Calculated properties

SbB7N8 (space group Cm), +1.5% uniaxial strain along [010] | GFN1-xTB (tight binding) | calculated minimum direct band gap 1.687 eV
Bi3Te2Se (space group P3m1, No. 156), -1% biaxial strain in the (0001) plane | PET-OMat-S+D3(BJ) (machine-learned potential) | average volume per atom 32 Å³ per atom
Al2SeS (space group P-6m2) | MACE-MPA-0+D3(BJ) (machine-learned potential) | average volume per atom 24 Å³ per atom
ordered Ga0.5In0.5N (space group P3m1, No. 156) | DFT (PBEsol) | average volume per atom 13 Å³ per atom